DFT results

La4P3Se (Cmmm) by DFT-r2SCAN => minimum over directions of the phonon-limited resistivity ρ at 300 K (r2SCAN, with SOC correction if any) 22.27 μΩ-cm
Ca5YO6 (C2/m) by DFT-r2SCAN => minimum over directions of the phonon-limited resistivity ρ at 300 K (r2SCAN, with SOC correction if any) 21.51 μΩ-cm
CaMg<sub>8</sub>Al<sub>4</sub> (I4/mmm) by DFT-r2SCAN => minimum over directions of the phonon-limited resistivity ρ at 300 K (r2SCAN, with SOC correction if any) 9.62 μΩ-cm
Nb<sub>2</sub>RuB<sub>2</sub> (P4/mnc) by DFT-r2SCAN => minimum over directions of the phonon-limited resistivity ρ at 300 K (r2SCAN, with SOC correction if any) 65.15 μΩ-cm
Sc3Se2S2 (C2/m) by DFT-r2SCAN => minimum over directions of the phonon-limited resistivity ρ at 300 K (r2SCAN, with SOC correction if any) 25.59 μΩ-cm
V3Mo3Si2 (R32) by DFT-r2SCAN => minimum over directions of the phonon-limited resistivity ρ at 300 K (r2SCAN, with SOC correction if any) 37.92 μΩ-cm
Y<sub>8</sub>Ge<sub>5</sub>As (I-4) by DFT-r2SCAN => minimum over directions of the phonon-limited resistivity ρ at 300 K (r2SCAN, with SOC correction if any) 218.76 μΩ-cm
MoNi<sub>4</sub> (I4/m) by DFT-r2SCAN => minimum over directions of the phonon-limited resistivity ρ at 300 K (r2SCAN, with SOC correction if any) 26.51 μΩ-cm
La3ZnO (Imma) by DFT-r2SCAN => minimum over directions of the phonon-limited resistivity ρ at 300 K (r2SCAN, with SOC correction if any) 91.68 μΩ-cm
ScZrAs<sub>2</sub> (R-3m), spin-orbit: if heavy by DFT-r2SCAN => minimum over directions of the phonon-limited resistivity ρ at 300 K (r2SCAN, with SOC correction if any) 23.78 μΩ-cm, maximum-to-minimum directional resistivity ratio from r2SCAN with any spin-orbit coupling correction 1.10, electrical resistivity due to phonon scattering at 77 K in the Ziman approximation, using r2SCAN with any correction for spin-orbit interaction 3.52 μΩ-cm, phonon-limited temperature coefficient of resistivity α (300 K) 0.367 % per K, Drude relaxation time at 300 K (r2SCAN, with any spin-orbit correction) 8.2 fs, plasma frequency (r2SCAN, with any SOC correction) 4.92 eV
Ti<sub>2</sub>BN (Cmcm) by DFT-r2SCAN => minimum over directions of the phonon-limited resistivity ρ at 300 K (r2SCAN, with SOC correction if any) 23.56 μΩ-cm
Y<sub>2</sub>NiZnSi<sub>2</sub> (P-6m2), spin-orbit: if heavy by DFT-r2SCAN => minimum over directions of the phonon-limited resistivity ρ at 300 K (r2SCAN, with SOC correction if any) 38.75 μΩ-cm, maximum-to-minimum directional resistivity ratio from r2SCAN with any spin-orbit coupling correction 2.17, electrical resistivity due to phonon scattering at 77 K in the Ziman approximation, using r2SCAN with any correction for spin-orbit interaction 7.29 μΩ-cm, temperature coefficient of the phonon-limited resistivity at 300 K (r2SCAN, with any spin-orbit correction) 0.367 % per K, Drude relaxation time at 300 K (r2SCAN, with any spin-orbit correction) 7.3 fs, plasma frequency (r2SCAN, with any SOC correction) 3.77 eV